Simulation summary

Compound, Symmetry, Method, Formation energy [eV/atom]
Hf6Co2N, P21/c, r2SCAN meta-GGA, -0.59
CrB-type ThCo, -, r2SCAN meta-GGA, -0.17
trigonal CaLaPt2P2, P-3m1, r2SCAN meta-GGA, -1.41
tetragonal Nb4VW5, P4/mmm, r2SCAN meta-GGA, -0.02
monoclinic Ba3AgBi6Se13, P21/m, r²SCAN+rVV10, -0.94
hexagonal V4SiC2As, P-6m2, r2SCAN meta-GGA, -0.58
orthorhombic RbLi2TaSe4, Ama2, r²SCAN+rVV10, -1.22
ZrZn2Ga, P4/mmm, r2SCAN meta-GGA, -0.47
orthorhombic ScMg5Rh6, Cmmm, r2SCAN meta-GGA, -0.60
orthorhombic CaAu2Ge, Pnma, r2SCAN meta-GGA, -0.58
NaAg2F4, I41/amd, r2SCAN meta-GGA, -1.70
trigonal LiCeCuP2, P3m1, r2SCAN meta-GGA, -0.99